Simulation summary

[r2SCAN+rVV10 shifted to the HSE06 gap] Cs3RbBr4 in Cmmm, orthorhombic: n∞ = 1.62, high-frequency dielectric constant ε∞ = 2.61, index of refraction n for 589 nm light = 1.64, zero-frequency electronic birefringence Δn(0) = 0.000, Δn at 589 nm = 0.001, Abbe number Vd = 38
[r2SCAN+rVV10 shifted to the HSE06 gap] Na4BaBi2 in R-3m, rhombohedral: n∞ = 3.22, high-frequency dielectric constant ε∞ = 10.3, index of refraction n for 589 nm light = 4.50, zero-frequency electronic birefringence Δn(0) = 0.065, Δn at 589 nm = 1.205, direct absorption edge (α = 1 μm⁻¹) = 0.74 eV
[r2SCAN+rVV10 shifted to the HSE06 gap] FrAuSe2 in P4/mbm, tetragonal: n∞ = 2.62, high-frequency dielectric constant ε∞ = 6.87, index of refraction n for 589 nm light = 3.22, zero-frequency electronic birefringence Δn(0) = 0.806, Δn at 589 nm = 1.526, direct absorption edge (α = 1 μm⁻¹) = 2.08 eV
[r2SCAN+U shifted to the HSE06 gap] Na2Fe(CO3)(SO4) in P21/m, monoclinic: n∞ = 1.57, high-frequency dielectric constant ε∞ = 2.47, index of refraction n for 589 nm light = 1.59, zero-frequency electronic birefringence Δn(0) = 0.089, Δn at 589 nm = 0.096, Abbe number Vd = 54
[r2SCAN+rVV10 shifted to the HSE06 gap] Cs3SnGe2Cl9 in P-3m1: n∞ = 2.32, high-frequency dielectric constant ε∞ = 5.40, index of refraction n for 589 nm light = 2.53, zero-frequency electronic birefringence Δn(0) = 0.001, Δn at 589 nm = 0.001, direct absorption edge (α = 1 μm⁻¹) = 1.25 eV
[r2SCAN shifted to the HSE06 gap] K2Ac2Hf3O10 in I4/mmm: n∞ = 1.92, high-frequency dielectric constant ε∞ = 3.68, index of refraction n for 589 nm light = 1.95, zero-frequency electronic birefringence Δn(0) = 0.034, Δn at 589 nm = 0.035, Abbe number Vd = 47
[r2SCAN+rVV10 shifted to the HSE06 gap] Sr5P3H in P63/mcm, hexagonal: n∞ = 2.70, high-frequency dielectric constant ε∞ = 7.27, index of refraction n for 589 nm light = 3.17, zero-frequency electronic birefringence Δn(0) = 0.016, Δn at 589 nm = 0.135, direct absorption edge (α = 1 μm⁻¹) = 1.88 eV
[r2SCAN+rVV10 shifted to the HSE06 gap] C21H15BiO6 in R3, rhombohedral: n∞ = 1.86, high-frequency dielectric constant ε∞ = 3.47, index of refraction n for 589 nm light = 1.92, zero-frequency electronic birefringence Δn(0) = 0.188, Δn at 589 nm = 0.211, Abbe number Vd = 20
[r2SCAN shifted to the HSE06 gap] CaYIO6 in P-31c, trigonal: n∞ = 1.81, high-frequency dielectric constant ε∞ = 3.26, index of refraction n for 589 nm light = 1.83, zero-frequency electronic birefringence Δn(0) = 0.077, Δn at 589 nm = 0.081, Abbe number Vd = 46
[r2SCAN shifted to the HSE06 gap + spin-orbit coupling] La2O2Te in I4/mmm: n∞ = 2.45, high-frequency dielectric constant ε∞ = 5.98, index of refraction n for 589 nm light = 2.62, zero-frequency electronic birefringence Δn(0) = 0.142, Δn at 589 nm = 0.215, Abbe number Vd = 9.4
[r2SCAN+U shifted to the HSE06 gap] Ti3O5 in Cmc21: n∞ = 2.36, high-frequency dielectric constant ε∞ = 5.58, index of refraction n for 589 nm light = 2.46, zero-frequency electronic birefringence Δn(0) = 0.259, Δn at 589 nm = 0.187, direct absorption edge (α = 1 μm⁻¹) = 1.57 eV; vs experimental value: Ti3O5 (C2/m): refractive index = 2.19 (at 589 nm, least principal value)
[r2SCAN shifted to the HSE06 gap] CaV2TeO8 in C2/m, monoclinic: n∞ = 2.21, high-frequency dielectric constant ε∞ = 4.89, index of refraction n for 589 nm light = 2.37, zero-frequency electronic birefringence Δn(0) = 0.059, Δn at 589 nm = 0.126, Abbe number Vd = 7.8
[r2SCAN+rVV10 shifted to the HSE06 gap] K2CdHBr5 in Cmc21: n∞ = 1.81, high-frequency dielectric constant ε∞ = 3.27, index of refraction n for 589 nm light = 1.85, zero-frequency electronic birefringence Δn(0) = 0.004, Δn at 589 nm = 0.005, Abbe number Vd = 28
[r2SCAN shifted to the HSE06 gap] RbKLi2S2 in P4mm, tetragonal: n∞ = 1.90, high-frequency dielectric constant ε∞ = 3.59, index of refraction n for 589 nm light = 1.96, zero-frequency electronic birefringence Δn(0) = 0.016, Δn at 589 nm = 0.020, Abbe number Vd = 21
[r2SCAN+U shifted to the HSE06 gap] Ba3NiSb2O9 in P-3m1: n∞ = 2.05, high-frequency dielectric constant ε∞ = 4.21, index of refraction n for 589 nm light = 2.13, zero-frequency electronic birefringence Δn(0) = 0.020, Δn at 589 nm = 0.027, direct absorption edge (α = 1 μm⁻¹) = 2.64 eV
[r2SCAN+rVV10 shifted to the HSE06 gap] Sr2GeTe4 in Ama2, orthorhombic: n∞ = 2.75, high-frequency dielectric constant ε∞ = 7.56, index of refraction n for 589 nm light = 3.34, zero-frequency electronic birefringence Δn(0) = 0.102, Δn at 589 nm = 0.176, direct absorption edge (α = 1 μm⁻¹) = 2.02 eV
[r2SCAN shifted to the HSE06 gap] Sr3B6O11F2 in P21: n∞ = 1.61, high-frequency dielectric constant ε∞ = 2.59, index of refraction n for 589 nm light = 1.62, zero-frequency electronic birefringence Δn(0) = 0.039, Δn at 589 nm = 0.040, Abbe number Vd = 88
[r2SCAN shifted to the HSE06 gap] AuIn2PuO8 in C2/m: n∞ = 2.34, high-frequency dielectric constant ε∞ = 5.46, index of refraction n for 589 nm light = 2.53, zero-frequency electronic birefringence Δn(0) = 0.321, Δn at 589 nm = 0.422, direct absorption edge (α = 1 μm⁻¹) = 2.41 eV
[r2SCAN shifted to the HSE06 gap] Rb2KCuF6 in I4/m: n∞ = 1.50, high-frequency dielectric constant ε∞ = 2.26, index of refraction n for 589 nm light = 1.52, zero-frequency electronic birefringence Δn(0) = 0.001, Δn at 589 nm = 0.001, Abbe number Vd = 34
[r2SCAN+U shifted to the HSE06 gap] La2CuFeO6 in R-3, rhombohedral: n∞ = 2.83, high-frequency dielectric constant ε∞ = 7.99, index of refraction n for 589 nm light = 4.14, zero-frequency electronic birefringence Δn(0) = 0.067, Δn at 589 nm = 0.664, direct absorption edge (α = 1 μm⁻¹) = 1.86 eV
[r2SCAN+rVV10 shifted to the HSE06 gap] LiSrScBr6 in P-31c, trigonal: n∞ = 1.85, high-frequency dielectric constant ε∞ = 3.43, index of refraction n for 589 nm light = 1.90, zero-frequency electronic birefringence Δn(0) = 0.004, Δn at 589 nm = 0.003, Abbe number Vd = 25
[r2SCAN shifted to the HSE06 gap] Eu6Mg7H26 in C2/m: n∞ = 2.17, high-frequency dielectric constant ε∞ = 4.71, index of refraction n for 589 nm light = 2.51, zero-frequency electronic birefringence Δn(0) = 0.014, Δn at 589 nm = 0.061, direct absorption edge (α = 1 μm⁻¹) = 2.22 eV
[r2SCAN shifted to the HSE06 gap] MgC2 in P42/mnm, tetragonal: n∞ = 2.01, high-frequency dielectric constant ε∞ = 4.05, index of refraction n for 589 nm light = 2.07, zero-frequency electronic birefringence Δn(0) = 0.205, Δn at 589 nm = 0.232, Abbe number Vd = 25
[r2SCAN+rVV10 shifted to the HSE06 gap] C10H14O3Se in P-1: n∞ = 1.69, high-frequency dielectric constant ε∞ = 2.87, index of refraction n for 589 nm light = 1.71, zero-frequency electronic birefringence Δn(0) = 0.137, Δn at 589 nm = 0.148, Abbe number Vd = 45
[r2SCAN+rVV10 shifted to the HSE06 gap] Tl2InAt3 in Immm, orthorhombic: n∞ = 2.76, high-frequency dielectric constant ε∞ = 7.61, index of refraction n for 589 nm light = 3.26, zero-frequency electronic birefringence Δn(0) = 0.009, Δn at 589 nm = 0.058, direct absorption edge (α = 1 μm⁻¹) = 1.66 eV
[r2SCAN+rVV10 shifted to the HSE06 gap] AgAlSiSe4 in I-4: n∞ = 2.52, high-frequency dielectric constant ε∞ = 6.34, index of refraction n for 589 nm light = 2.68, zero-frequency electronic birefringence Δn(0) = 0.043, Δn at 589 nm = 0.051, Abbe number Vd = 12
[r2SCAN shifted to the HSE06 gap] EuV2O6(IO3) in Pbcm, orthorhombic: n∞ = 2.07, high-frequency dielectric constant ε∞ = 4.28, index of refraction n for 589 nm light = 2.16, zero-frequency electronic birefringence Δn(0) = 0.080, Δn at 589 nm = 0.119, direct absorption edge (α = 1 μm⁻¹) = 2.71 eV
[r2SCAN+rVV10 shifted to the HSE06 gap] LiAgCeBr6 in P-31c, trigonal: n∞ = 2.18, high-frequency dielectric constant ε∞ = 4.74, index of refraction n for 589 nm light = 2.71, zero-frequency electronic birefringence Δn(0) = 0.001, Δn at 589 nm = 0.084, direct absorption edge (α = 1 μm⁻¹) = 2.15 eV
[r2SCAN shifted to the HSE06 gap] NaRuO(AsO4) in C2/c, monoclinic: n∞ = 2.42, high-frequency dielectric constant ε∞ = 5.87, index of refraction n for 589 nm light = 2.87, zero-frequency electronic birefringence Δn(0) = 1.141, Δn at 589 nm = 1.951, direct absorption edge (α = 1 μm⁻¹) = 2.47 eV
[r2SCAN+U shifted to the HSE06 gap] CrCmO4 in I4122, tetragonal: n∞ = 2.31, high-frequency dielectric constant ε∞ = 5.32, index of refraction n for 589 nm light = 2.90, zero-frequency electronic birefringence Δn(0) = 0.163, Δn at 589 nm = 0.173, direct absorption edge (α = 1 μm⁻¹) = 2.29 eV
[r2SCAN shifted to the HSE06 gap + spin-orbit coupling] Cs2CaI3Br in Immm, orthorhombic: n∞ = 1.77, high-frequency dielectric constant ε∞ = 3.12, index of refraction n for 589 nm light = 1.81, zero-frequency electronic birefringence Δn(0) = 0.026, Δn at 589 nm = 0.030, Abbe number Vd = 27
[r2SCAN shifted to the HSE06 gap] Bi24O33(AsO4)2 in P222, orthorhombic: n∞ = 2.30, high-frequency dielectric constant ε∞ = 5.30, index of refraction n for 589 nm light = 2.40, zero-frequency electronic birefringence Δn(0) = 0.035, Δn at 589 nm = 0.046, Abbe number Vd = 18